Simulation summary

At the r²SCAN+rVV10 level, C7H8N4 (space group P21212, no. 18) shows a hole mass along the a-axis of 4.5 m0, a c-axis hole mass m_h,c of 6.3 m0 and an effective mass of holes in the b direction of 48 m0.
At the r²SCAN+U level, Mn2AsPO7 (space group Cm) shows a hole effective mass along a direction 5° from [101] of 6.7 m0 and a hole mass 21° off the c-axis of 14 m0.
According to DFT (r2SCAN), BiAl2S4 (space group P4/nnc, no. 126) has a hole effective mass in the ab plane of 2.0 m0 and a c-axis hole mass m_h,c of 0.76 m0.
According to DFT (r2SCAN), Na4TeO5 (space group P-1, no. 2) has a m_h* (9° from b) of 12 m0, a hole effective mass at 7° from the normal to the bc plane of 23 m0 and a hole effective mass along a direction 19° from [011] of 37 m0.
According to DFT (r2SCAN), Na2TiGeO5 (space group P4/nmm, no. 129) has a hole effective mass in the ab plane of 1.9 m0.
At the DFT (r2SCAN) level, Cs3RbCu2F9 (space group P-3m1, no. 164) shows a hole effective mass in the ab plane of 40 m0 and a c-axis hole mass m_h,c of 49 m0.
According to r²SCAN+rVV10, As2O2Cl6 (space group P21/c, no. 14) has an effective mass of holes in the b direction of 9.6 m0, a hole mass 3° off the c-axis of 14 m0 and a hole effective mass at 3° from the normal to the bc plane of 18 m0.
According to r²SCAN+rVV10, Ca2SnGeSe4 (space group P2/m, no. 10) has a hole effective mass along a direction 14° from [101] of 0.33 m0, an effective mass of holes in the b direction of 0.39 m0 and a hole effective mass along a direction 15° from [10−1] of 0.46 m0.
According to r²SCAN+U, orthorhombic YFeO3 (space group Pnma, no. 62) has a hole mass along the a-axis of 2.3 m0, a c-axis hole mass m_h,c of 2.5 m0 and an effective mass of holes in the b direction of 3.2 m0.
At the DFT (r2SCAN) level, MgSn2O3 (space group Pnma, no. 62) shows a c-axis hole mass m_h,c of 0.33 m0, a hole mass along the a-axis of 0.87 m0 and an effective mass of holes in the b direction of 3.1 m0.
At the r²SCAN+U level, Na2CrCl4 (space group P21/c) shows a hole effective mass at 24° from the a axis of 7.6 m0, an effective mass of holes in the b direction of 14 m0 and a hole effective mass along a direction 4° from [101] of 19 m0.
According to r²SCAN+rVV10, Tl2PuI2Br4 (space group Immm) has a c-axis hole mass m_h,c of 2.5 m0, an effective mass of holes in the b direction of 4.9 m0 and a hole mass along the a-axis of 6.0 m0.
At the r²SCAN+rVV10 level, TaHTeSe (space group R3m, no. 160) shows a hole effective mass in the ab plane of 0.65 m0 and a c-axis hole mass m_h,c of 1.1 m0.
At the DFT (r2SCAN) level, Dy4Si3S12 (space group P21/c, no. 14) shows an effective mass of holes in the b direction of 1.7 m0, a hole mass along the a-axis of 3.6 m0 and a hole effective mass perpendicular to the ab plane of 22 m0.
According to DFT (r2SCAN), K3Bi3SnO8 (space group R-3m, no. 166) has a hole effective mass in the ab plane of 1.6 m0 and a c-axis hole mass m_h,c of 7.1 m0.
At the DFT (r2SCAN) level, monoclinic Pm2O3 shows an effective mass of holes in the b direction of 3.2 m0, a hole effective mass at 17° from the normal to the bc plane of 4.5 m0 and a hole mass 17° off the c-axis of 14 m0.
According to r²SCAN+U+rVV10, Rb2CoI4 (space group P21/m) has an effective mass of holes in the b direction of 1.4 m0, a hole effective mass at 2° from the normal to the bc plane of 5.3 m0 and a hole mass 2° off the c-axis of 14 m0.
At the r²SCAN+rVV10 level, Tl2ZnCl2F2 (space group C2/m, no. 12) shows a hole effective mass at 3° from the a axis of 0.80 m0, a hole effective mass at 3° from the normal to the ab plane of 1.6 m0 and an effective mass of holes in the b direction of 3.2 m0.
At the DFT (r2SCAN) level, Sr(OH)I (space group C2/m, no. 12) shows an effective mass of holes in the b direction of 0.51 m0, a hole effective mass along a direction 5° from [10−1] of 9.5 m0 and a hole effective mass at 22° from the normal to the ab plane of 23 m0.
According to DFT (r2SCAN), BaTiN2 (space group P4/nmm, no. 129) has a hole effective mass in the ab plane of 0.60 m0.
According to DFT (r2SCAN), BaSrPuO6 (space group P312, no. 149) has a hole effective mass in the ab plane of 17 m0 and a c-axis hole mass m_h,c of 2.0 m0.
At the DFT (r2SCAN) level, LiTiON (space group Pmmn, no. 59) shows an effective mass of holes in the b direction of 0.16 m0, a hole mass along the a-axis of 0.82 m0 and a c-axis hole mass m_h,c of 17 m0.
According to DFT (r2SCAN), BaPr2PtO5 (space group P4/mbm, no. 127) has a hole effective mass in the ab plane of 5.2 m0 and a c-axis hole mass m_h,c of 1.3 m0.
According to DFT (r2SCAN), Li2Al2Si4O11(OH)2·H2O (space group P1) has a hole effective mass at 25° from the normal to the bc plane of 29 m0.
At the r²SCAN+U level, Ti3NbO8 (space group Cmc21, no. 36) shows a hole mass along the a-axis of 1.6 m0, an effective mass of holes in the b direction of 2.2 m0 and a c-axis hole mass m_h,c of 22 m0.
At the DFT (r2SCAN) level, Y2CrS4 (space group Pca21, no. 29) shows an effective mass of holes in the b direction of 1.4 m0, a hole mass along the a-axis of 4.7 m0 and a c-axis hole mass m_h,c of 5.1 m0.
According to DFT (r2SCAN), Ba2CaUO6 (space group P21/c, no. 14) has a hole effective mass at 10° from the normal to the ab plane of 2.5 m0, an effective mass of holes in the b direction of 3.3 m0 and a hole effective mass at 10° from the a axis of 3.6 m0.
According to DFT (r2SCAN), Y(CN2)F (space group Cmcm) has an effective mass of holes in the b direction of 0.66 m0, a c-axis hole mass m_h,c of 0.73 m0 and a hole mass along the a-axis of 3.7 m0.
At the DFT (r2SCAN) level, Na3Ag3CuF8 (space group C2/m, no. 12) shows a hole effective mass at 21° from the normal to the ab plane of 10 m0 and an effective mass of holes in the b direction of 33 m0.
According to r²SCAN+rVV10, LaH2Br (space group R-3m, no. 166) has a hole effective mass in the ab plane of 0.39 m0.
According to r²SCAN+rVV10, Cs5ClF4 (space group C2/m, no. 12) has an effective mass of holes in the b direction of 2.6 m0.
At the r²SCAN+rVV10 level, 1T-ZrS2 shows a hole effective mass in the ab plane of 2.7 m0 and a c-axis hole mass m_h,c of 0.34 m0.